orthorhombic Cd1 Pt3 (space group Cmmm, orthorhombic) was studied in r2SCAN, where its formation energy equals -0.24 eV per atom.

Within r2SCANh, trigonal Ge8 O48 Se1 Te7 Zn8 (space group P312, trigonal) is found to have a formation energy of -1.41 eV per atom.

AgSbSe (space group Pnma) was studied in r2SCAN+rVV10, where its formation energy equals -0.09 eV per atom.

Within r2SCANh, monoclinic Li16 O48 Sb1 Ta15 (space group Cm, monoclinic) is found to have a formation energy of -2.77 eV per atom.

Within r2SCAN, orthorhombic Al1 Fe3 Pt4 (space group Pmmm, orthorhombic) is found to have a formation energy of -0.51 eV per atom.

tetragonal Al16 Se7 Si8 Te1 (space group I-4, tetragonal) was studied in r2SCANh, where its formation energy equals -0.36 eV per atom.

Nb<sub>6</sub>Ni<sub>7</sub> mu phase was studied in r2SCAN, where its formation energy equals -0.21 eV per atom.

Within r2SCAN, triclinic B24 Ca12 O72 Ti11 Zr1 (space group P-1, triclinic) is found to have a formation energy of -3.06 eV per atom.